adlayer of Cp on Si-terminated TiSi(210) (axes b < c < a), slab cell with a surface area of 1.95 nm²
functional: rev-vdW-DF2
work function (0.5 per nm²): 4.38 eV
mean Bader charge per adsorbate (0.5 per nm²): -0.44 e
work function (1.0 per nm²): 4.22 eV
mean Bader charge per adsorbate (1.0 per nm²): -0.46 e
work function (1.5 per nm²): 4.13 eV
mean Bader charge per adsorbate (1.5 per nm²): -0.48 e

RuAl (Pm-3m), free-standing 1.05 nm thick (110) film, 5 atomic layers
functional: RPBE on rescaled r2SCAN geometries
remark: this method missed its lab check on elements' work functions
work function: 4.60 eV

Cu(111) + 4.6 H/nm² (adsorbed on the bare surface), 0.66 nm² slab cell
functional: rev-vdW-DF2//r2SCAN+rVV10
remark: r2SCAN+rVV10 missed its lab check on level shifts
work function: 5.04 eV
change in work function from the unmodified surface: -0.02 eV

NiSi (Pnma), unsupported (010) film with a thickness of 1.17 nm, made, 7-atomic-layer slab, ordered F adsorption on the top side at a coverage of 3.5 × 10¹⁴ atoms/cm²
functional: PBEsol on rescaled r2SCAN geometries
remark: this method missed its lab check on elements' work functions
work function (mean of the top and bottom faces): 5.08 eV

NiAl (Pm-3m), free-standing 1.71 nm diameter [100] nanowire, 56 atoms per repeat, as Al28Ni28
functional: RPBE on rescaled r2SCAN geometries
remark: this method missed its lab check on elements' work functions
work function: 4.37 eV

NO* on Rh(111), slab cell with a surface area of 1.01 nm²
functional: rev-vdW-DF2
remark: lies above a mixture of thinner and denser layers in rev-vdW-DF2
work function (13.9 per nm²): 6.48 eV
mean Bader charge per adsorbate (13.9 per nm²): -0.37 e

TiN(111) with θ(O) = 1 at the next N sites and θ(H) = 1/3 on top of the O, inhibitor layer of bis(dimethylamino)dimethylsilane (bound by SiMe2(NMe2)2 + H* → SiC4H12N* + C2H7N), 1.62 nm² slab cell, inhibitor loading 0.6 molecules/nm²
functional: r2SCAN+rVV10
remark: sensitive to the site; some protons have moved; this layer may not form
work function: 3.16 eV

bare Pt(111), 1.67 nm² cell
functional: r2SCAN+rVV10
work function: 5.81 eV

Mo (Im-3m), free-standing 3.94 nm thick (100) film, 25 atomic layers
functional: PBEsol on rescaled r2SCAN geometries
remark: this method missed its lab check on elements' work functions
work function: 3.96 eV

I/θ-CuAl2(001) adlayer system with atomic I on the Al termination, slab cell with a surface area of 1.46 nm²
functional: rev-vdW-DF2
work function (4.1 per nm²): 4.70 eV
mean Bader charge per adsorbate (4.1 per nm²): -0.70 e
work function (4.8 per nm²): 4.54 eV
mean Bader charge per adsorbate (4.8 per nm²): -0.70 e
work function (5.5 per nm²): 4.56 eV
mean Bader charge per adsorbate (5.5 per nm²): -0.68 e

an adlayer of RuCp on Ru(10-11), 1.59 nm² cell
functional: rev-vdW-DF2
remark: a forced packing, past saturation
work function (5.0 per nm²): 4.18 eV
mean Bader charge per adsorbate (5.0 per nm²): -0.05 e

Os (P63/mmc), free-standing 0.87 nm diameter [10-10] nanowire, 20 atoms per repeat
functional: RPBE on rescaled r2SCAN geometries
remark: this method missed its lab check on elements' work functions
work function: 4.58 eV

Pd2Si (P-62m), free-standing 0.9 nm thick (0001) film, 5 atomic layers, both faces Pd/Si-terminated and cut 1.75 Å above the next Pd/Si layer
functional: PBEsol on rescaled r2SCAN geometries
remark: this method missed its lab check on elements' work functions
work function: 4.49 eV

pseudomorphic Zr/W(100), coverage of 1 monolayer
functional: r2SCAN+rVV10
remark: the slab's magnetism may be an artefact
work function: 4.12 eV
shortest distance from the first layer to substrate W: 2.84 Å
Bader charge per atom of the first layer: 0.81 e
magnitude of the top layer's Hirshfeld spin moment per atom: 0.01 μB
top layer's d-band centre relative to the Fermi level: 1.32 eV

Ir(111) + 11.8 Br/nm² (adsorbed on the bare surface), 0.76 nm² slab cell
functional: RPBE//r2SCAN+rVV10
remark: a rebuilt layer, which a real surface needn't reach; r2SCAN+rVV10 missed its lab check on level shifts
work function: 6.02 eV
change in work function from the unmodified surface: 0.66 eV

WC (P-6m2), unsupported nanowire of diameter 1.54 nm with its axis along [2-1-10], made, 52-atom W26C26 repeat unit
functional: PBEsol on rescaled r2SCAN geometries
remark: this method missed its lab check on elements' work functions
work function: 4.78 eV